DFT results

| Crystal | Space group | Theory | Result |
|---|---|---|---|
| HfZr₅Si₄ | P4/m | r2SCAN | hafnium 5d occupation number per atom 3.0; Hf 5d-band center vs. E_F (occupied states) -1.57 eV; zirconium 4d occupation number per atom 3.2; Zr 4d-band center vs. E_F (occupied states) -1.81 eV; silicon 3p occupation number per atom 3.0; Si 3p-band center vs. E_F (occupied states) -2.98 eV |
| Ti₃ZnO | Cmcm | r2SCAN | titanium 3d occupation number per atom 3.0; Ti 3d-band center vs. E_F (occupied states) -1.66 eV; zinc 3d occupation number per atom 9.9; Zn 3d-band center vs. E_F (occupied states) -7.25 eV; oxygen 2p occupation number per atom 4.9; O 2p-band center vs. E_F (occupied states) -7.73 eV |
| Y₆Fe₂Sn | Immm | r2SCAN | tin 5p occupation number per atom 3.2; Sn 5p-band center vs. E_F (occupied states) -2.27 eV |
| Ca₄AgIn₃ | P4/mmm | r2SCAN | silver 4d occupation number per atom 9.9; Ag 4d-band center vs. E_F (occupied states) -4.77 eV; indium 5s occupation number per atom 1.6; In 5s-band center vs. E_F (occupied states) -5.26 eV; indium 5p occupation number per atom 2.8; In 5p-band center vs. E_F (occupied states) -1.55 eV |
| ZrSn₂ | P6₂22 | r2SCAN | zirconium 4d occupation number per atom 3.2; Zr 4d-band center vs. E_F (occupied states) -1.65 eV; tin 5s occupation number per atom 1.4; Sn 5s-band center vs. E_F (occupied states) -7.14 eV; tin 5p occupation number per atom 2.6; Sn 5p-band center vs. E_F (occupied states) -2.92 eV |
| Sr₃Pd₂O₆ | C2/c | r2SCAN | palladium 4d occupation number per atom 8.2; normalized first moment of the occupied Pd 4d projected density of states about the VBM -2.97 eV; oxygen 2p occupation number per atom 5.1; normalized first moment of the occupied O 2p projected density of states about the VBM -2.64 eV |
| MnCo₄In | F4̄3m | r2SCAN | indium 5p occupation number per atom 2.8; In 5p-band center vs. E_F (occupied states) -4.09 eV |
| C9H3Cl3O3 | P212121 | r2SCAN+rVV10 | carbon 2p occupation number per atom 2.5; normalized first moment of the occupied C 2p projected density of states about the VBM -4.65 eV; hydrogen 1s occupation number per atom 0.7; normalized first moment of the occupied H 1s projected density of states about the VBM -5.24 eV; oxygen 2p occupation number per atom 4.5; normalized first moment of the occupied O 2p projected density of states about the VBM -3.11 eV |
| CeCoC₂ | Cc | r2SCAN | cerium 5d occupation number per atom 2.1; Ce 5d-band center vs. E_F (occupied states) -3.80 eV; cerium 4f occupation number per atom 1.1; Ce 4f-band center vs. E_F (occupied states) -0.64 eV; cobalt 3d occupation number per atom 7.8; Co 3d-band center vs. E_F (occupied states) -1.99 eV |
| LiGdCr₂O₈ | I4̄m2 | r2SCAN | oxygen 2p occupation number per atom 4.7; normalized first moment of the occupied O 2p projected density of states about the VBM -2.07 eV |
| La2W2N5 | P4/mmm | r2SCAN | nitrogen 2p occupation number per atom 4.0; N 2p-band center vs. E_F (occupied states) -4.30 eV |
| BaMgZnSn₂ | I4̄m2 | r2SCAN | barium 5p occupation number per atom 6.0; Ba 5p-band center vs. E_F (occupied states) -14.29 eV; zinc 3d occupation number per atom 10; Zn 3d-band center vs. E_F (occupied states) -7.72 eV; tin 5s occupation number per atom 1.6; Sn 5s-band center vs. E_F (occupied states) -7.75 eV |
| AcPd₄Cd | F4̄3m | r2SCAN | cadmium 4d occupation number per atom 9.9; Cd 4d-band center vs. E_F (occupied states) -8.90 eV |
| MnIn2TeO8 | Cmmm | r2SCAN+U | manganese 3d occupation number per atom 4.7; normalized first moment of the occupied Mn 3d projected density of states about the VBM -4.02 eV; indium 5s occupation number per atom 0.5; normalized first moment of the occupied In 5s projected density of states about the VBM -5.24 eV; indium 5p occupation number per atom 0.7; normalized first moment of the occupied In 5p projected density of states about the VBM -3.71 eV |
| C8H12Cl2N4Zn | P-1 | r2SCAN+rVV10 | hydrogen 1s occupation number per atom 0.7; normalized first moment of the occupied H 1s projected density of states about the VBM -5.50 eV; chlorine 3p occupation number per atom 5.7; normalized first moment of the occupied Cl 3p projected density of states about the VBM -1.12 eV |
| Na2RaU2O7 | I4/mmm | r2SCAN+U | uranium 6d occupation number per atom 1.7; normalized first moment of the occupied U 6d projected density of states about the VBM -3.75 eV; uranium 5f occupation number per atom 2.6; normalized first moment of the occupied U 5f projected density of states about the VBM -1.51 eV; oxygen 2p occupation number per atom 4.8; normalized first moment of the occupied O 2p projected density of states about the VBM -2.74 eV |
| Rb₃Tl₂US₆ | C2/m | r2SCAN+rVV10 | uranium 5f occupation number per atom 2.7; U 5f-band center vs. E_F (occupied states) -1.31 eV; sulfur 3p occupation number per atom 4.6; S 3p-band center vs. E_F (occupied states) -1.89 eV |
| Ti₅Al₂Sn | I4/mcm | r2SCAN | tin 5p occupation number per atom 3.2; Sn 5p-band center vs. E_F (occupied states) -2.96 eV |
| Na₃InU₃Se₈ | R3̄m | r2SCAN+rVV10 | selenium 4p occupation number per atom 4.6; Se 4p-band center vs. E_F (occupied states) -3.21 eV |
| YScSe₃ | Cmcm | r2SCAN | yttrium 4d occupation number per atom 1.8; scandium 3d occupation number per atom 1.6; selenium 4p occupation number per atom 4.7; normalized first moment of the occupied Se 4p projected density of states about the VBM -2.72 eV |
| Pd₈Ga₂S | C2/m | r2SCAN | palladium 4d occupation number per atom 9.3; Pd 4d-band center vs. E_F (occupied states) -2.86 eV; gallium 4s occupation number per atom 1.2; Ga 4s-band center vs. E_F (occupied states) -7.16 eV; gallium 4p occupation number per atom 2.0; Ga 4p-band center vs. E_F (occupied states) -3.87 eV |
| KGa₂PaBr₈ | P2/m | r2SCAN+rVV10 | protactinium 5f occupation number per atom 1.6; normalized first moment of the occupied Pa 5f projected density of states about the VBM -2.51 eV; bromine 4p occupation number per atom 5.2; normalized first moment of the occupied Br 4p projected density of states about the VBM -2.73 eV |
| Ba₂Au₇Ga₁₂ | P3̄ | r2SCAN | barium 5p occupation number per atom 5.9; Ba 5p-band center vs. E_F (occupied states) -13.60 eV; gold 5d occupation number per atom 9.5; Au 5d-band center vs. E_F (occupied states) -5.29 eV; gallium 4s occupation number per atom 1.3; Ga 4s-band center vs. E_F (occupied states) -6.03 eV |
| Rb₅KTe₃ | C2/c | r2SCAN+rVV10 | rubidium 4p occupation number per atom 6.0; normalized first moment of the occupied Rb 4p projected density of states about the VBM -10.86 eV; potassium 3p occupation number per atom 6.0; normalized first moment of the occupied K 3p projected density of states about the VBM -13.69 eV; tellurium 5s occupation number per atom 1.8; normalized first moment of the occupied Te 5s projected density of states about the VBM -8.63 eV |
| Ba₅CmO₆ | C2/m | r2SCAN | barium 5p occupation number per atom 5.8; Ba 5p-band center vs. E_F (occupied states) -14.03 eV; number of electrons in occupied 6d states per curium atom 1.3; occupied Cm 6d band center relative to the Fermi level -4.47 eV; number of electrons in occupied 5f states per curium atom 7.1; occupied Cm 5f band center relative to the Fermi level -3.44 eV |
| Ra2LaCu2CoO7 | Pmmm | r2SCAN+U | lanthanum 5d occupation number per atom 1.2; normalized first moment of the occupied La 5d projected density of states about the VBM -3.08 eV; lanthanum 4f occupation number per atom 0.2; normalized first moment of the occupied La 4f projected density of states about the VBM -1.82 eV; copper 3d occupation number per atom 9.2; normalized first moment of the occupied Cu 3d projected density of states about the VBM -4.00 eV |
| C₁₁H₁₀N₂O₃ | P1̄ | r2SCAN+rVV10 | carbon 2p occupation number per atom 2.7; normalized first moment of the occupied C 2p projected density of states about the VBM -4.72 eV; hydrogen 1s occupation number per atom 0.7; normalized first moment of the occupied H 1s projected density of states about the VBM -5.10 eV; oxygen 2p occupation number per atom 4.4; normalized first moment of the occupied O 2p projected density of states about the VBM -3.34 eV |
| Na₃Tl₃MnCl₈ | R3̄m | r2SCAN+U+rVV10 | thallium 6s occupation number per atom 1.9; normalized first moment of the occupied Tl 6s projected density of states about the VBM -3.19 eV; thallium 6p occupation number per atom 0.8; manganese 3d occupation number per atom 5.2; normalized first moment of the occupied Mn 3d projected density of states about the VBM -2.58 eV; chlorine 3p occupation number per atom 5.6 |
| RbNaPaS3 | P21/m | r2SCAN+rVV10 | rubidium 4p occupation number per atom 6.0; normalized first moment of the occupied Rb 4p projected density of states about the VBM -11.89 eV; protactinium 6d occupation number per atom 2.4; protactinium 5f occupation number per atom 1.8; normalized first moment of the occupied Pa 5f projected density of states about the VBM -1.29 eV; sulfur 3p occupation number per atom 4.8 |
| C₁₄H₁₀O₄N₂ | P1̄ | r2SCAN+rVV10 | carbon 2p occupation number per atom 2.6; normalized first moment of the occupied C 2p projected density of states about the VBM -5.00 eV; hydrogen 1s occupation number per atom 0.6; normalized first moment of the occupied H 1s projected density of states about the VBM -6.16 eV; oxygen 2p occupation number per atom 4.6; normalized first moment of the occupied O 2p projected density of states about the VBM -4.53 eV |
| Al(NO₃)(SeO₄)·7H₂O | P1̄ | r2SCAN+rVV10 | selenium 4p occupation number per atom 1.4; normalized first moment of the occupied Se 4p projected density of states about the VBM -5.48 eV; oxygen 2p occupation number per atom 4.9; normalized first moment of the occupied O 2p projected density of states about the VBM -3.52 eV |
| Sr₃Pt₈Ag | R3m | r2SCAN | platinum 5d occupation number per atom 9.1; Pt 5d-band center vs. E_F (occupied states) -3.09 eV; silver 4d occupation number per atom 9.9; Ag 4d-band center vs. E_F (occupied states) -4.27 eV |